Computed values

Formula & Symmetry & Theory & Remark & Excess enthalpy over a mechanical mixture of C2/m Sc$_6$As$_2$S and C2/m La$_6$As$_2$S [meV/atom] \\
\hline
monoclinic La$_2$Sc$_4$As$_2$S & Cm, monoclinic & AM05 & doubtful: it includes the strain energy of another functional's geometry & 76.45 \\